[GGA-PBEsol] LiNbO₃ (lithium niobate) (R3c), LiNbO₃ structure, under uniaxial tensile stress along [101̄1] (remark: not checked against measurements; the structure may change to another form before the highest stress; in r2SCAN an instability sets in before the peak): engineering strain corresponding to the ideal tensile strength = 18.8 %
[CCSD(T)//ωB97X-D3(BJ)] gas-phase dissociative ionization e⁻ + VO(OMe) → V(OMe)⁺ + O + 2 e⁻ (remark: not checked against measurements; some of this molecule's thresholds have a large triples correction): thermochemical threshold at 0 K = 13.08 eV
[PBE0-D3(BJ)//ωB97X-D3(BJ)] gas-phase dissociative electron attachment e⁻ + Ga(NHMe) → Ga⁻ + NHMe (remark: not checked against measurements; an atom's spin-orbit lowering may be too small): thermochemical threshold at 0 K = 2.90 eV
[r2SCAN+rVV10] octafluorocyclobutane adsorbed on a free sheet of graphene, 0.77 intact molecules per nm²: smallest interatomic distance between non-bonded adsorbate F and surface C atoms = 3.07 angstrom
[HSE06 on r2SCAN geometries] amorphous 2:1:2 indium-gallium-zinc oxide, Zn atom (bonded to 4 O; 3.13 Å from the defect) at an O vacancy (charge +2; the missing O was bonded to 3 In; nearest metals In at 2.2 Å, In at 2.9 Å, In at 3.0 Å, Zn at 3.1 Å and Ga at 3.6 Å) (remark: such values missed their lab check; a learned potential made the glass): nuclear quadrupole coupling constant C_Q of ⁶⁷Zn = -41.9 MHz
[TASK on r2SCAN+rVV10 geometries] ferroelectric Pca2_1 Hf₀.₅Zr₀.₅O₂(001) film sandwiched between W(110) electrodes under short-circuit conditions, film thickness 8 cation layers, ordered cations, bcc W constrained to the film's in-plane lattice, abrupt junctions, one domain, P vs. cubic fluorite, top interface fully Al-substituted in its last cation plane and deficient by 1/2 O per cation of that plane, P toward the bottom electrode (remark: the same calculation in HSE06 missed its lab check): electron SBH at the interface on the tail side of the polarization vector = 2.83 eV, electron barrier height for polarization directed toward the interface = 2.36 eV, hole barrier Φh at the interface with negative bound polarization charge = 2.54 eV, Schottky barrier for holes ΦBp (P toward the contact) = 3.01 eV
[transition-state theory on optB88-vdW//r2SCAN+rVV10] clean W(110), H2 adsorbed on a full inhibitor layer of trimethoxy(propyl)silane (bound by Si(nPr)(OMe)3 → SiC5H13O2* + CH2O* + ½ H2; 2.0 per nm²), 1.48 nm² periodic slab, gas held at 10 Pa (remark: r2SCAN+rVV10 missed its lab check on layers' densities and losses; the reference surface relaxed to a lower form): log₁₀ of the equilibrium fractional surface coverage of the undissociated molecule at 250 °C, reactions excluded = -6.5
[rev-vdW-DF2//r2SCAN+rVV10] clean Cu(111), inhibitor layer of 1,2,4-triazole (bound by triazole → C2H2N3* + ½ H2), 1.48 nm² surface unit cell (remark: r2SCAN+rVV10 missed its lab check on layers' densities and losses): saturation coverage θ_sat (filled until no sites remain or further molecules gain over 0.5 eV less than the first) = 4.7 molecules per nm²